TlDy6S4 (C2/m), (131) surface by RPBE → adsorption energy of atomic nitrogen at the GGA-RPBE level -2.24 eV
cubic lithium hexafluoroantimonate(V) (Fm-3m), (100) slab, atoms: as cut by r2SCAN+rVV10 → IE (semilocal DFT) 10.79 eV, semi-local DFT electron affinity (EA) 4.70 eV
cubic Nd3TlN (Pm-3m), (210) slab by DFT (r2SCAN) → specific surface energy 1.23 J/m^2
monoclinic NaTlS3 (Cm) by r2SCAN+rVV10, without spin-orbit coupling, averaged at 300 K, over all directions → mean hole effective mass mh* 2.30 m₀
orthorhombic Th3Cu11 (Immm) by r2SCAN+rVV10 → bulk modulus B0 123 GPa
rhombohedral Cs2BaP2O6 (R-3m) by hybrid DFT (HSE06) → calculated VBM–CBM gap 6.11 eV
tetragonal NiAl2 (I4/mmm), (314) slab, treated as non-magnetic by DFT (r2SCAN) → workfunction 4.36 eV
orthorhombic SrNbO3 (Pnma), (010) slab by DFT (r2SCAN) → specific surface energy 1.31 J/m^2
triclinic MnTaO4 (P-1) by hybrid DFT (HSE06) → calculated minimum direct energy gap 3.03 eV, calculated band gap including spin-orbit coupling 2.99 eV
Mg2AlO2(BO3) (Pbam), (201) surface by DFT (r2SCAN) (remark: may be polar) → specific surface energy 1.34 J/m^2
trigonal Tl4Au6Se5 (P31m), neutral Se vacancy defect (Vac_Se), Se-rich regime by DFT (r2SCAN) → E_f 1.40 eV
Sc2Au2Tl (P4/mbm), (211) surface by r2SCAN+rVV10 → specific surface energy 1.39 J/m^2
Sc3IrO6 (R-3) by DFT (r2SCAN) → V/N 11.7 A^3/atom
tetragonal W2Al (P4_2/mnm) by DFT (r2SCAN) → net spin moment 0.00 μB per atom
rhombohedral Hf2CN (R-3m) by r2SCAN+rVV10 → bulk modulus B0 269 GPa
monoclinic BiGa7Al24N32 (Cm) by HSE06 with spin-orbit coupling → energy gap Eg from the HSE06 hybrid functional with spin–orbit interaction 2.63 eV, HSE06 spin splitting at the valence band maximum 0.000 meV, linear-in-k spin-splitting parameter of the valence band edge from HSE06 0.01 eV Å, Rashba character of the spin texture around the valence band maximum in HSE06 0.00 %, spin splitting at the bottom of the conduction band with the HSE06 hybrid functional 69 meV, CBM k-linear spin-splitting strength (HSE06+SOC) 0.67 eV Å
tetragonal NiPtAl2 (P4/mmm) by DFT (r2SCAN) → signed spin polarisation of the current (majority +, minority −) 0.00 %, smallest principal plasma frequency 6.70 eV, free-carrier plasma frequency along the direction where it is highest 7.29 eV, resistivity–mean free path product 8.4 10⁻¹⁶ Ω m², resistivity times electron mean free path along the axis where the product is smallest 8.3 10⁻¹⁶ Ω m², ρλ along the worst axis 8.8 10⁻¹⁶ Ω m²
rhombohedral Sb2Se2S (R-3m) by r2SCAN+D4 → vacuum level difference across the freestanding monolayer 0.00 eV
tetragonal RhZn15Sn16Sb32 (P-4) by HSEsol → ΔHf -0.08 eV/atom
Ca2V2O7 (P-1), (001) surface by band alignment (HSE06, as a correction to r2SCAN) (remark: about 0.3 eV less on a face of like energy) → CBO with respect to cubic SiC (HSE06) 1.12 eV, minimum band offset relative to cubic SiC at the most stable surface (HSE06) 1.12 eV
monoclinic ZrCu (Cm) by r2SCAN+rVV10 (remark: the magnetic order is undecided) → maximum atomic magnetic moment μ_max 0.04 μ_B, saturation magnetic polarisation Js 0.02 T, Fermi-level spin polarization magnitude 9 %
tetragonal Sr2ZnGa7 (P-4m2) by r2SCAN+rVV10 → ΔHf -0.48 eV/atom
Y3Mg3N (Fd-3m) by DFT (r2SCAN) → net spin moment 0.00 μB per atom
orthorhombic Ru4ZnP2 (Pnma), (100) slab by RPBE → workfunction 4.45 eV